Compound	System	Theory	Remark	Product-state energy with the free molecule plus empty glass as the zero of energy (negative = more stable) [eV]
non-crystalline LaAlO<sub>3</sub>	reaction La-O + CH3OH → La-OCH3 + H-O of one molecule with one La-O bond, one typical site: 2.64 Å bond, attacked La with 7 O neighbors, leaving O with 2 Al and 1 La neighbors, angles to the bond 92° and 113°	r2SCAN on r2SCAN+rVV10 geometries	the same calculation in r2SCAN+rVV10 missed its lab check on reaction energies; a learned potential made the glass; other bonds change too; the search is unsure in glasses with a metal; the attacked bond doesn't fully break	2.57